r²SCAN+rVV10 run on MgInBr3 (Pnma) finished: directional harmonic mean hole mass ⟨1/m_h*⟩⁻¹ = 0.953 m_e